Simulation summary

Co2AgCu in R3m, (11-20) surface, 6.5 Å film; PET-OMat-S (machine-learned potential); surface formation energy: 1.43 J m⁻²
VW7Mo4Pd4 in I4mm; DFT-PBEsol; B0: 280 GPa
Sc3GeS2 in P-3m1, Ta substituting for Sc (next to 6 S), 3.7% Ta; DFT-r2SCAN; lattice parameter a: 3.745 Å; c-axis lattice parameter: 9.277 Å; average of the 6 shortest interatomic distances from the doping site: 2.601 Å; relative change in volume per atom: -0.671 %
TiNiAl5 in P4/mmm, silver at the nickel position, 1 in 4; DFT-HSE06; density of states N(E) averaged over approximately EF ± 0.4 eV: 0.379 states/eV per atom
ZrNi2Si2 (100) in P4/nmm, 7.6 Å film; r²SCAN+rVV10; vacuum work function: 4.46 eV
La2Pd3Zn4Al in P-4m2; rev-vdW-DF2; density of states N(E) averaged over approximately EF ± 0.4 eV: 0.553 states/eV per atom
Ca4N2BrI (11-20) in R-3m, 3.7 Å film; DFT-r2SCAN; ionization potential (IP): 3.22 eV
Ta8V8Fe5Co3 in P422; r²SCAN+rVV10; formation enthalpy: 0.06 eV/atom
InGaP2 (11-20) in R-3m, 4.0 Å film; HISS+SOC; E_vac − E_CBM: 4.10 eV
ZrWTa2C4 in P-1; DFT-PBEsol (remark: doubtful: it relaxed to a cell whose proportions differ from the given one's by over 8%); density of states N(E) averaged over approximately EF ± 0.4 eV: 0.354 states/eV per atom
ZnN6 in C2, magnesium at the zinc position, 1 in 6; DFT-r2SCAN; lattice parameter a: 11.18 Å; unit cell dimension b: 5.480 Å; c-axis lattice parameter: 7.167 Å; average of the 4 shortest interatomic distances from the doping site: 2.083 Å; relative change in volume per atom: 0.043 %
WMoGe2Si2 (110) in P4/mmm, 4.6 Å film; DFT-r2SCAN; surface formation energy: 2.03 J m⁻²
chalcopyrite AgGaTe2, molybdenum at the silver position, 1 in 8; v2-sregTM; computed electronic gap between occupied and empty levels: 0.000 eV
V4Cr3 in Cm; DFT-r2SCAN; density of states N(E) averaged over approximately EF ± 0.2 eV: 0.981 states/eV per atom
TaSe3 in P2_1/m; mBEEF; density of states N(E) averaged over approximately EF ± 0.4 eV: 0.178 states/eV per atom
Hf3ZrN2 in P-3m1, fluorine at the nitrogen position (next to 6 Hf), 1 in 12; SevenNet-0 (machine-learned potential); ΔE_sub: 0.72 eV
CsRu2As2 in I4/mmm, (101) surface, 3.9 Å film; DFT-PBEsol (remark: doubtful); density of states N(E) averaged over approximately EF ± 0.2 eV: 1.030 states/eV per atom
V2Sn2S5Se3 in Cm, two-dimensional structure, 1 layer; r²SCAN+D3(BJ); magnetization M: 0.17 Bohr magnetons per atom
BaScCuTe3 (010) in P2_1/m, 8.5 Å film; SevenNet-l3i5+D3(BJ) (machine-learned potential); surface formation energy: 0.59 J m⁻²
Mo5RuPtAl in Pmm2, neutral Pt-on-Mo antisite (site 3 of 3), 32-atom cell, from the pure elements; DFT-r2SCAN; ΔEf: 0.85 eV
Sc2AsSb in P6_3/mmc, bismuth at the antimony position, 1 in 8; BEEF-vdW (remark: doubtful); density of states N(E) averaged over approximately EF ± 0.4 eV: 0.273 states/eV per atom
NiAs-type AlAs in P6_3/mmc, boron at the aluminum position, 1 in 18; DFT-PBEsol; ΔE_sub: 2.58 eV
Sc2GaSn3 (001) in I4_1/amd, 15.1 Å film; HISS; computed electronic band gap: 0.00 eV
MgGaNO in Pca21, (100) surface, 5.6 Å film; DFT-PBEsol; E_vac − E_CBM: 3.37 eV
Pt3NiCuAl7 in Amm2, neutral nickel-on-platinum antisite (next to 7 Al and 1 Ni), 24-atom cell, from the pure elements; mBEEF (remark: doubtful: it includes the strain energy of another functional's geometry); ΔEf: 1.67 eV
La6AgAuO12 in C2/m; SCAN+rVV10; energy at which optical absorption first reaches 10 per micrometre: 2.622 eV; spectral reflectance at 589 nm: 18.88 %; refractive index at 589 nm: 2.519; 589 nm extinction coefficient: 0.195; refractive index at 193 nm: 2.403; 193 nm extinction coefficient: 1.030
MgHfPd2 in P6_3/mmc; DFT-r2SCAN; density of states N(E) averaged over approximately EF ± 0.4 eV: 0.561 states/eV per atom
wurtzite AlN in P63mc, Au substituting for Al, 1 in 36; DFT-PBEsol; ΔE_sub: 8.02 eV
Sr2Fe2OSe2F2 in I4/mmm, neutral Sr vacancy, 36-atom cell, from the pure elements; DFT-r2SCAN (remark: doubtful: the reference from which the result counts may be unsound); ΔEf: 5.66 eV
CaAu2Al in Cmcm; DFT (LDA); density of states N(E) averaged over approximately EF ± 0.4 eV: 0.385 states/eV per atom
ScZrGe (001) in P4/nmm, 22.5 Å film; DFT-PBEsol; density of states N(E) averaged over approximately EF ± 0.2 eV: 0.751 states/eV per atom
Fe2Co3 in R-3m, (0001) surface, 8.1 Å film; WC (remark: doubtful: it includes the strain energy of another functional's geometry); surface formation energy: 2.98 J m⁻²